Compound & Space group & System & Theory & Remark & Result \\
\hline
h-BN (monolayer, free-standing), defect: Y_B & - & - & r²SCAN+rVV10 & the electrons may not be bound; such values missed their lab check & acceptor ionization energy (0/−1) 4.20 eV; (0/-1) charge transition level relative to the vacuum level -1.84 eV \\
CHOH(ads) on Ir(111) (1.9 CH3C5H4/nm² preadsorbed) & - & supercell area of 1.61 nm² & optB88-vdW//rev-vdW-DF2 & the same calculation in rev-vdW-DF2 missed its lab check on clean surfaces; the clean surface's cell may differ in width & shift in adsorption energy vs. the clean surface (positive if weaker) 0.12 eV \\
gas-phase silylation Ni(dmap)2 + Si2H6 → Ni(SiH3)(dmap) + SiH3OCH(CH2N(CH3)2)(CH3) & - & dmap: 1-dimethylamino-2-propoxide & PW6B95-D3(BJ)//ωB97X-D3(BJ) & not checked against measurements & 298 K reaction enthalpy 50.1 kJ/mol \\
rhombohedral perovskite LaAlO$_3$ & - & vanadium atom occupying an Al lattice site, charge +2, atom: O with 1 V at 1.87 Å, 1 Al at 1.98 Å and 4 La at 2.56 to 2.94 Å, 1.9 Å from the defect & r2SCAN & - & net Bader charge on O in the ground state -1.32 e; Bader charge difference Δq of O (defective minus pristine crystal) 0.23 e \\
OH-terminated α-cristobalite SiO$_2$(101) with 4.9 single Si-OH groups per nm² & - & band of the symmetric C-H stretch of CH3 bonded to N (one mode per cell) at the reacting site before the step O-Hf(NEtMe)(OH)2* + H2O → O-Hf(OH)3* + HNEtMe (earlier: Hf(NEtMe)4 binds at O-H and loses NEtMe as HNEtMe, then H2O replaces the grafted group's NEtMe with OH, releasing HNEtMe (twice)), 1.6 nm² surface cell & rev-vdW-DF2 & - & average length of the stretching bonds 1.108 Å \\
the aqueous cleavage of the Si-C bond of Si(OH)F2-CH3 (a cluster model of a low-k organosilicate) by HF with H3O⁺ & - & 3 further explicit waters, etchant at 1 mol/L, its parts already together, associative path & ωB97M-V/SMD//B3LYP-D4 & this method missed its lab check & electronic energy of the reactant complex relative to the isolated reactants -31.9 kJ/mol; electronic energy of the first transition structure (Si–F formation accompanied by H transfer) measured from the reactants at infinite separation -11.0 kJ/mol; electronic energy of INT (adduct) relative to infinitely separated reactants -28.2 kJ/mol; electronic energy of the second transition state relative to the separated reactants (Si-O forms, Si-C breaks and H transfer) 83.6 kJ/mol; relative electronic energy of the product complex (separated reactants set to zero) -112.5 kJ/mol \\
gaseous Pt(C8H11O2)2 (C8H11O2 has SMILES CC(=O)C1=C([O-])CCCC1) & - & from the crystal with space group Pbca, 4 formula units per primitive cell, hypothetical packing copied from the Pd analogue & rev-vdW-DF2 & - & permanent dipole moment 0.00 D; mean Pt-O bond length 1.982 Å \\
the gas-phase ion-pair formation e⁻ + GaMe(OtBu) → Ga(OtBu)⁺ + CH3⁻ + e⁻ & - & - & CCSD(T)//ωB97X-D3(BJ) & not checked against measurements & thermochemical threshold at 0 K 9.70 eV \\
a-InGaZnO (In:Ga:Zn = 4:2:3) & - & O atom (bonded to 2 In and 1 Ga; 3.72 Å from the defect) at an O vacancy holding one H (charge -1; as H on metal; the missing O was bonded to 3 In and 1 Zn; nearest metals In at 2.0 Å, In at 2.0 Å, Zn at 2.3 Å, In at 2.7 Å and Zn at 3.2 Å) & r2SCAN & not checked against measurements; a learned potential made the glass; it may ionize in a larger cell; metals trap two of the electrons, and in HSE06 such forms are almost never as stable as charge +1; without the cell's charged background, about 0.2 eV higher per unit of positive charge; with the core hole its sign may differ & initial-state O 1s core-level binding energy shift relative to the O average in the defect-free film 0.14 eV; O 1s binding energy shift in the initial-state approximation, relative to the same atom without the defect -0.15 eV \\
(10$\bar{1}$0) surface of GaN with one OH group bound to each outermost gallium atom and one hydrogen atom to each outermost nitrogen atom & - & N atom (in C8H25HfN4; bonded to 2 C and Hf; one of 3 alike) of reacted Hf(NMe2)4 (split into C6H18HfN3 (on O) and C2H7N (with H from the slab, with no bond to the surface)), adsorbed at a surface density of 1.01 × 10¹⁴ per cm² & r²SCAN ΔSCF on r²SCAN+rVV10 geometries & not checked against measurements; other products may be lower & N 1s binding energy minus that of N bonded to 2 C and one Hf in Hf(NMe2)4 gas -1.39 eV; initial-state component of the N 1s XPS chemical shift with respect to N bonded to 2 C and Hf in gaseous tetrakis(dimethylamido)hafnium -0.31 eV; core-hole screening contribution to the N 1s core-level shift with respect to N bound to 2 C and Hf in gas-phase TDMAH -1.08 eV \\
Si on Hf's site near the interface of monoclinic HfO2(001) on amorphous SiO2 & - & 3.9 Å from interface 1 on the m-HfO$_2$ side, 7-fold O-coordinated site & r2SCAN & one site in one model; the same calculation in HSE06 missed its lab check & CTL (0/-2) relative to the m-HfO$_2$ VBM 4.15 eV \\
alpha-quartz GeO$_2$ & P3$_1$21, trigonal & Ni atom occupying a Ge lattice site & r²SCAN with HSE06 band edges & this method missed its lab check on levels & zero-phonon line energy E$_{ZPL}$ for capture of an electron by the defect with charge 0 2.86 eV; structural relaxation energy after a defect of charge 0 captures an electron 0.68 eV; average phonon energy for electron capture in charge state 0 89 meV; lower bound on the Huang–Rhys factor S for electron capture in charge state 0 7.6; classical barrier height E$_b$ for radiationless electron capture at defect charge 0 1.76 eV; FWHM at room temperature of the luminescence from electron capture by a centre of charge 0 0.60 eV \\